rev-vdW-DF2 gives trigonal Zr3TaSe8 (space group P-3m1) a calculated band-gap energy of 0.00 eV.
PBEsol predicts that rhombohedral Rh3Li2 (space group R-3m) has a density of states N(E) averaged over approximately EF ± 0.2 eV of 0.944 states/eV per atom.
BEEF-vdW gives orthorhombic Fe3CuPtNi7 (space group Pmmm) a density of states N(E) averaged over approximately EF ± 0.4 eV of 0.930 states/eV per atom, a spin polarisation near the Fermi level of -64.16 % and a largest atomic spin magnetic moment of 2.995 μ_B.
PET-OMat-S (machine-learned potential) gives tetragonal CsRbCa2As2 (space group P4mm) an isotropic shear modulus μ (Hill approximation) of 10.46 GPa, a modulus of elasticity (Hill average) of 26.70 GPa, a single-crystal elastic constant C11 of 41.53 GPa, a single-crystal elastic constant C12 of 7.46 GPa, a single-crystal elastic constant C13 of 12.82 GPa and a single-crystal elastic constant C33 of 30.54 GPa.
rev-vdW-DF2 predicts that monoclinic Re2GaC (space group C2/m) (remark: doubtful: it includes the strain energy of another functional's geometry) has a relative energy vs. the P63/mmc polymorph of -16.60 meV per atom.
PBEsol gives orthorhombic IrMoO5 (space group Amm2) (at p = 6 GPa) a density of states N(E) averaged over approximately EF ± 0.2 eV of 0.251 states/eV per atom.
HSE06 predicts that trigonal V2MoSe4Te2 (space group P3m1) has a largest atomic spin magnetic moment of 1.305 μ_B.
PBEsol gives hexagonal UAu2 (space group P6/mmm) (remark: not the ground state) a calculated band-gap energy of 0.00 eV.
PBEsol gives chalcopyrite CuBSe2 (-3% (001) biaxial strain) a lowest photon energy hν with α ≥ 10 μm⁻¹ of 2.424 eV, a spectral reflectance at 589 nm of 35.64 %, a n at 589 nm of 3.962, an absorption index k at 589 nm of 0.055, a n at 193 nm of 2.566 and an absorption index k at 193 nm of 2.115.
HSE06 gives rhombohedral BaLi4Sb2 (space group R-3m) (+6.75% shear deformation between [0001] and [11-20]) a lowest photon energy hν with α ≥ 10 μm⁻¹ of 2.028 eV, a spectral reflectance at 589 nm of 36.20 %, a n at 589 nm of 3.889, an absorption index k at 589 nm of 0.692, a n at 193 nm of 1.003 and an absorption index k at 193 nm of 1.975.
PBEsol+D3(BJ) predicts that zinc-blende aluminum monophosphide (space group F-43m) has a mean high-frequency relative permittivity of 8.344, a polarization-averaged long-wavelength refractive index of 2.889 and a birefringence Δn (ne − no) of 0.000. When it is measured, the electronic permittivity is 7.54 and the refractive index is 3 (zincblende, 300 K).
MACE-MPA-0 (machine-learned potential) gives Ag3Rh3Ir6Al4 (space group Cm) a formation energy per atom of -0.19 eV/atom.
PET-OMat-S (machine-learned potential) gives monoclinic CoNi2 (space group C2/m) (uniaxially strained by -2% along [010]) a strain-induced change in total energy of 2.075 meV per atom and a uniaxial stress (tension positive) of -3.048 GPa.
MS-PBEl predicts that orthorhombic MgTiAg4 (space group Cmmm) has a calculated band-gap energy of 0.00 eV.
PET-OMAD-S (machine-learned potential) gives monoclinic MgCd2Hg2S5 (space group C2/m) a compression modulus of 73 GPa.
HSE06 gives cubic Ca6Sc2O (space group Fm-3m) (remark: without LO-TO splitting) a highest phonon wavenumber at q = 0 (without LO–TO splitting) of 239 1/cm.